Computed values

K2MgHfTe4 [I-42m] by r²SCAN (remark: without LO-TO splitting) -> highest phonon wavenumber at q = 0 (without LO–TO splitting) 256 1/cm
ZrVI6 [P-31m], at 2 GPa by LDA (remark: not the ground state) -> maximum site-projected spin moment 1.988 μB
Nb2Au3 [Immm] by HSE -> density of states within about 0.2 eV of the Fermi energy 0.536 states/eV per atom
GaAl2B2As5 [R3m], on the lattice of InAl2B2As5 by r²SCAN -> ⟨d_NN⟩ 2.269 angstrom, average Ga-site bond length (4 nearest neighbors) 2.432 angstrom